Simulation summary

At the r2SCAN+rVV10 level, BiScS2 [C2/c] shows a mean Bader basin volume (Bi) of 33.0 Å³, a mean Bader basin volume (Sc) of 9.8 Å³ and a mean Bader basin volume (S) of 27.4 Å³.

At the DFT (r2SCAN) level, U3NiRu2Al3 [P-62m] shows a net moment of 0.0 μB/atom.

According to DFT (r2SCAN), CaBiRh2O6 [R3] has a mean Bader basin volume (Ca) of 11.6 Å³, a mean Bader basin volume (Bi) of 16.2 Å³, a mean Bader basin volume (Rh) of 11.6 Å³ and a mean Bader basin volume (O) of 11.3 Å³.

According to DFT (r2SCAN), ErCd3 [Cmcm] has an energy of formation of -0.3 eV/atom.

According to DFT (r2SCAN), Ca2NiIr4Ge3 [P-4m2] has a mean Bader basin volume (Ca) of 12.8 Å³, a mean Bader basin volume (Ni) of 13.0 Å³, a mean Bader basin volume (Ir) of 22.8 Å³ and a mean Bader basin volume (Ge) of 14.9 Å³.

At the r2SCAN+rVV10 level, La5GaTe8 [I-4] shows a bulk over shear modulus of 1.98, a longitudinal sound speed of 3.58 km/s, a transverse sound speed of 1.97 km/s, a mean sound speed of 2.19 km/s, a Debye temperature of 205 K and a minimum lattice thermal conductivity of 0.41 W/(m K).

At the r2SCAN shifted to the HSE06 gap level, ZnIrTeO6 [P-31c] shows a refractive index at 589 nm (across c) of 1.48 and a refractive index at 589 nm (along c) of 1.88.

According to DFT (r2SCAN), Cr3Si-type Mo3Sn has an interband ε2 (3 eV) of 22 and an interband ε2 (5 eV) of 9.2.

At the r2SCAN+rVV10 level, YAuSnTe3 [P21/m] shows a volume of 30 Å³/atom.

At the DFT (r2SCAN) level, ZrTa6C3S6 [C2/m] shows an electrons per atom (filled shells, Zr 4d) of 2.8, an electrons per atom (filled shells, Ta 5d) of 3.8, an electrons per atom (filled shells, C 2p) of 3.3, a band centre from the Fermi level (filled shells, C 2p) of -5.31 eV, an electrons per atom (filled shells, S 3p) of 4.6 and a band centre from the Fermi level (filled shells, S 3p) of -4.74 eV.

At the DFT (r2SCAN) level, BaFe2OS2 [Pmmn] shows a shear modulus of 28.7 GPa, a Young's modulus of 73.4 GPa, a Poisson ratio of 0.28, a density of 4.48 g/cm³, a hydrostatic bulk modulus of 54.6 GPa and a universal anisotropy index of 0.22.

According to DFT (r2SCAN), HfZrNi4In2 [P-6m2] has a permittivity at 633 nm (ε1) of 5.4 and a permittivity at 633 nm (ε2) of 11.

At the DFT (r2SCAN) level, BaYSn2 [P4/mmm] shows an interband ε2 (0.5 eV) of 41, an interband ε2 (0.75 eV) of 26, an interband ε2 (1 eV) of 18, an interband ε2 (1.25 eV) of 14, an interband ε2 (1.5 eV) of 12 and an interband ε2 (2 eV) of 18.

According to r2SCAN+rVV10, C14H19N7 [P-1] has an electron density of states mass of 6.2 m_e, an effective density of conduction states at 300 K of 3.9e+20 per cm³, a distance to the next conduction band of 0.02 eV, a hole mass of 12 m_e, a hole density of states mass of 7.4 m_e and an effective density of valence states at 300 K of 5e+20 per cm³.

According to r2SCAN+U+rVV10, CsCuInCl6 [C2] has a volume of 31 Å³/atom.

According to DFT (r2SCAN), protactinium [Fm-3m] has a permittivity at 633 nm (ε1) of -17 and a permittivity at 633 nm (ε2) of 39.

According to DFT (r2SCAN), CaB4O6F2 [P-1] has a mean electron mass of 0.66 m_e.

At the DFT (r2SCAN) level, Ba3Ga(BO3)3 [R-3] shows a field gradient Vzz (Ba) of -11.5 ×10²¹ V/m², a field gradient's asymmetry (Ba) of 0.41, a quadrupole coupling size (Ba) of 65.5 MHz, a highest NQR line (Ba) of 33.6 MHz, a field gradient Vzz (B) of 2.72 ×10²¹ V/m² and a field gradient's asymmetry (B) of 0.13.

According to DFT (r2SCAN), Ti3VAl2 [Cmmm] (remark: metallic, and in good metals electrons carry most of the heat) has a bulk over shear modulus of 2.55, a longitudinal sound speed of 6.57 km/s, a transverse sound speed of 3.33 km/s, a mean sound speed of 3.74 km/s, a Debye temperature of 443 K and a minimum lattice thermal conductivity of 1.2 W/(m K).

According to r2SCAN+rVV10, TlAg2IBr2 [P21/m] has an energy above hull of 27 meV/atom, a cohesive energy of 2.72 eV/atom, a density of 6.45 g/cm³ and a formation energy with spin-orbit coupling of -0.498 eV/atom.

At the DFT (r2SCAN) level, PbMgCdO4 [Imma] shows an electron mass (along c) of 0.22 m_e, an electron mass (along a) of 0.24 m_e and an electron mass (along b) of 0.26 m_e.

At the DFT (r2SCAN) level, Sr2PdP2 [C2/m] shows an interband ε2 (0.5 eV) of 7.4, an interband ε2 (0.75 eV) of 11, an interband ε2 (1 eV) of 14, an interband ε2 (1.25 eV) of 6.2, an interband ε2 (1.5 eV) of 3.4 and an interband ε2 (2 eV) of 8.3.

According to r2SCAN+rVV10 shifted to the HSE06 gap, GeSeS [P21/c] has an onset of direct absorption at 1 per μm of 2.95 eV, a calculated onset above band gap of 0.34 eV, an onset of direct absorption at 10 per μm of 3.38 eV, a direct absorption at 589 nm of 0.00 per μm and an efficiency of an ideal solar cell 0.5 μm thick by direct absorption of 4.4 %.

According to DFT (r2SCAN), RbAc(SO4)2 [P-1] has an electron mass (at 10° from [11−1]) of 0.48 m_e, an electron mass (at 13° from [1−10]) of 0.52 m_e and an electron mass (at 14° from [101]) of 0.53 m_e.